First-principles data

Cu4Zn4Al (space group I4/mmm), (110) surface, 11.0 Å film by r2SCAN → mean distance to the nearest neighbour 2.540 Å, distance between the film's outermost nuclei 9.406 Å, shortest distance between two atoms 2.498 Å
intermetallic Ca₂Ir₂Ga (space group Immm, #71), (100) face, slab thickness = 6.0 Å by r2SCAN → mean distance to the nearest neighbour 2.667 Å, distance between the film's outermost nuclei 4.314 Å, shortest distance between two atoms 2.458 Å
Mo₃GeSi₅ (space group Imm2, #44), (010) face, slab thickness = 4.8 Å by r2SCAN → mean distance to the nearest neighbour 2.549 Å, distance between the film's outermost nuclei 3.129 Å, shortest distance between two atoms 2.518 Å
intermetallic MgTiAu₄, (010) film, thickness ≈ 9 Å, indexed as {001} in the underlying tetragonal cell, Cu substituted for the outermost Au by PBEsol → mean distance to the nearest neighbour 2.634 Å, height between the outermost atoms 6.771 Å, distance from a replaced site to the nearest atom of the rest of the film 2.601 Å
HfZrS₂Te₂ (space group P2/m, #10), sheet, 2-layer stack by r2SCAN+D3(BJ) → mean distance to the nearest neighbour 2.654 Å, height between the outermost atoms 10.26 Å, mean spacing of the layers 6.501 Å
intermetallic Ba₃Pd₃Cu, (001) film, about 15 Å thick, orientation given in the ordered crystal's axes, with rhodium in place of the outermost palladium by PBEsol → mean distance to the nearest neighbour 2.729 Å, height between the outermost atoms 13.27 Å, distance from a replaced site to the nearest atom of the rest of the film 2.557 Å
Hf₂CuGe (hafnium copper germanide), (010) film, about 8 Å thick, orientation given in the ordered crystal's axes, with zinc in place of the outermost copper by PBEsol → mean distance to the nearest neighbour 2.552 Å, height between the outermost atoms 6.097 Å, distance from a replaced site to the nearest atom of the rest of the film 2.605 Å
intermetallic RhPtNiAl₃ (space group P4mm, #99), (110) face, slab thickness = 4.1 Å by r2SCAN → mean distance to the nearest neighbour 2.508 Å, distance between the film's outermost nuclei 2.144 Å, shortest distance between two atoms 2.452 Å
Ga₄AlAsSb₄ (space group Cm, #8), (010) face, slab thickness = 8.5 Å by HSE06 → mean distance to the nearest neighbour 2.567 Å, distance between the film's outermost nuclei 7.106 Å, shortest distance between two atoms 2.437 Å
RhCoAl2 (space group Fm-3m), (110) surface, 16.4 Å film by r2SCAN → mean distance to the nearest neighbour 2.477 Å, distance between the film's outermost nuclei 14.58 Å, shortest distance between two atoms 2.404 Å
ordered AgCl₀.₅Br₀.₅ (space group Fmm2, #42), (100) face, slab thickness = 16.8 Å by HSE06 → mean distance to the nearest neighbour 2.584 Å, distance between the film's outermost nuclei 15.89 Å, shortest distance between two atoms 2.452 Å
Ir5RhAl6 (space group Cmmm), (010) surface, 6.3 Å film by r2SCAN → mean distance to the nearest neighbour 2.552 Å, distance between the film's outermost nuclei 4.370 Å, shortest distance between two atoms 2.509 Å
ordered Sc₀.₅Ga₀.₅N (space group C2/m, #12), (010) face, slab thickness = 7.7 Å by r2SCAN (remark: doubtful: the cell's symmetry or starting geometry may have kept it from a lower structure) → mean distance to the nearest neighbour 2.059 Å, distance between the film's outermost nuclei 6.117 Å, shortest distance between two atoms 1.979 Å
Cd5S3SeTe (space group Imm2), (100) surface, 6.4 Å film by HSE06 → mean distance to the nearest neighbour 2.542 Å, distance between the film's outermost nuclei 5.025 Å, shortest distance between two atoms 2.480 Å
intermetallic Sr₂Sn (space group Pnma, #62), (001) face, slab thickness = 5.0 Å by r2SCAN → mean distance to the nearest neighbour 3.209 Å, distance between the film's outermost nuclei 2.768 Å, shortest distance between two atoms 3.209 Å
ZnS2C2O6F6 (space group R-3), sheet, 2 layers by HSE06+D3 → mean distance to the nearest neighbour 1.426 Å, height between the outermost atoms 18.23 Å, mean spacing of the layers 10.45 Å
LuSeO₃F (space group P2₁/m, #11), (010) face, slab thickness = 13.8 Å by HSE06 → mean distance to the nearest neighbour 1.851 Å, distance between the film's outermost nuclei 12.67 Å, shortest distance between two atoms 1.659 Å
Ti2CoIn (space group C2/m), (100) surface, 12.3 Å film by r2SCAN → mean distance to the nearest neighbour 2.436 Å, distance between the film's outermost nuclei 11.55 Å, shortest distance between two atoms 2.174 Å
intermetallic WAgCu, (100) film, thickness of about 11 Å, with substitution of the outermost Ag by Ni by PBEsol → mean distance to the nearest neighbour 2.530 Å, height between the outermost atoms 9.204 Å, distance from a replaced site to the nearest atom of the rest of the film 2.474 Å
Y3Te2S2 (space group C2/m), (001) surface, 21.5 Å film by r2SCAN → mean distance to the nearest neighbour 2.833 Å, distance between the film's outermost nuclei 20.25 Å, shortest distance between two atoms 2.676 Å
intermetallic Cu₂Al, (10-10) film, approximately 11 Å thick, {211} in cubic notation, with silver replacing the outermost aluminum by PBEsol → mean distance to the nearest neighbour 2.450 Å, height between the outermost atoms 9.582 Å, distance from a replaced site to the nearest atom of the rest of the film 2.518 Å
ZrNi2Ga, (110) film, about 8 Å thick, with In for the outermost Ga by PBEsol → mean distance to the nearest neighbour 2.541 Å, height between the outermost atoms 6.810 Å, distance from a replaced site to the nearest atom of the rest of the film 2.659 Å
intermetallic Sc₂TiZn₃ (space group P4/mmm, #123), (110) face, slab thickness = 6.9 Å by r2SCAN → mean distance to the nearest neighbour 2.735 Å, distance between the film's outermost nuclei 4.847 Å, shortest distance between two atoms 2.615 Å
HfNbSn₂S₈ (hafnium niobium tin sulfide) (space group Pm, #6), sheet, 2-layer stack by r2SCAN+D3(BJ) → mean distance to the nearest neighbour 2.517 Å, height between the outermost atoms 8.905 Å, mean spacing of the layers 5.891 Å
SnS (tin sulfide) (space group P2₁2₁2₁, #19), (001) face, slab thickness = 19.4 Å by PBEsol → mean distance to the nearest neighbour 2.612 Å, distance between the film's outermost nuclei 16.91 Å, shortest distance between two atoms 2.553 Å
NbGaF₆ (niobium gallium fluoride), (001) film, about 13 Å thick, orientation given in the ordered crystal's axes, with bromine in place of the outermost fluorine by PBEsol → mean distance to the nearest neighbour 2.023 Å, height between the outermost atoms 13.71 Å, distance from a replaced site to the nearest atom of the rest of the film 2.466 Å
Y2ScIn2 (space group P4/mbm), (100) surface, 3.9 Å film by r2SCAN → mean distance to the nearest neighbour 3.024 Å, distance between the film's outermost nuclei 2.137 Å, shortest distance between two atoms 3.005 Å
intermetallic Ti₂Rh₃Cu, (10-10) film, approximately 7 Å thick, {211} in cubic notation, with manganese replacing the outermost copper by PBEsol → mean distance to the nearest neighbour 2.503 Å, height between the outermost atoms 6.318 Å, distance from a replaced site to the nearest atom of the rest of the film 2.565 Å
NbV4W5 (space group P4/mmm), (110) surface, 4.4 Å film by r2SCAN → mean distance to the nearest neighbour 2.516 Å, distance between the film's outermost nuclei 2.423 Å, shortest distance between two atoms 2.486 Å
MgBi₂O₄ (magnesium bismuth oxide) (space group C2/m, #12), (010) face, slab thickness = 6.7 Å by HSE06 → mean distance to the nearest neighbour 2.013 Å, distance between the film's outermost nuclei 5.148 Å, shortest distance between two atoms 1.942 Å
Hf₆GaP₂ (hafnium gallium phosphide) (space group P6̄2m, #189), (101̄0) face, slab thickness = 6.2 Å by r2SCAN → mean distance to the nearest neighbour 2.671 Å, distance between the film's outermost nuclei 4.625 Å, shortest distance between two atoms 2.632 Å
InCu₃O₂ (indium copper oxide) (space group Cmce, #64), (110) face, slab thickness = 9.2 Å by PBEsol → mean distance to the nearest neighbour 1.930 Å, distance between the film's outermost nuclei 7.000 Å, shortest distance between two atoms 1.830 Å